Calculated properties

Calculations on the reaction of HF with SiF3–N(CH3)SiH3 (model compound for SiCN) that cleaves the Si–N linkage in aqueous solution (3 extra explicit H2O, [etchant] = 1 M, associative pathway) with DLPNO-CCSD(T)/CBS//B3LYP-D4 plus ωB97M-V/SMD solvation (remark: this method missed its lab check; the change with temperature is unreliable; ωB97M-V's Si-N barriers are far below those from measured etch rates) yield a log10 of the pseudo-first-order Eyring rate constant per bond in s⁻¹ at 80 °C and 1 mol/L etchant of 5.0.

Calculations on the aqueous cleavage of the Sn-O bond of Sn(OH)3-OSn(OH)2CH3 (a cluster model of a tin-oxo resist) by acid hydrolysis with H3O⁺ (with 3 extra water molecules treated explicitly, 1 mol L⁻¹ etchant, via hydrolysis) with PBE0-D3(BJ)/SMD//B3LYP-D4 (remark: this method missed its lab check; the change with temperature is unreliable; the metal has fewer neighbors than in many solids, so may react far more easily than its film; the metal may hold too few waters; ωB97M-V's barriers on metals are below measured ones; forms with a further bridge, which can be much lower, were left out) yield a log10 of the pseudo-first-order Eyring rate constant per bond in s⁻¹ at 80 °C and 1 mol/L etchant of 9.4 and a log10 of the pseudo-first-order Eyring rate constant per bond in s⁻¹ at 160 °C and 1 mol/L etchant of 9.8.